r2SCAN run on Ag substituting for Si at the (110) twin boundary in MnP-type NiSi, substituting for Si 3.3 Å from the boundary plane, one solute atom per 0.68 nm² (remark: not checked against measurements) finished: E_seg vs. substitutional solute in bulk NiSi (E_seg < 0: segregation favored) = 0.02 eV